First-principles data

When the (11-20) ordered Ga0.75Al0.25P0.5As0.5 surface in R3m (d_slab = 5.9 Å) is calculated with DFT (LDA), the electron affinity (EA) is 5.1 eV.
When the (100) Ag2S surface in Cmcm (d_slab = 9.3 Å) is calculated with DFT (r2SCAN), the electron affinity (EA) is 4.0 eV. In experiments on Ag2S (P21/c), the electron affinity is 3.66 eV.